Calculated properties

## amorphous InGaZnO4 (cooled at 270 K/ps), O atom (bonded to 1 In, 1 Ga and 2 Zn; 3.85 Å from the defect) at an O vacancy holding one H (charge +1; as H on metal; the missing O was bonded to 1 In, 1 Ga and 2 Zn; nearest metals Ga at 1.9 Å, In at 2.2 Å, Zn at 2.3 Å, Zn at 2.5 Å and Zn at 3.6 Å)
r2SCAN results
remark: not checked against measurements; a learned potential made the glass; includes a lasting rearrangement of the glass; without the cell's charged background, about 0.2 eV higher per unit of positive charge; with the core hole its sign may differ
initial-state O 1s binding-energy shift (relative to its element's mean in the defect-free film): 0.48 eV
initial-state O 1s binding-energy shift (relative to the same atom without the defect): 0.32 eV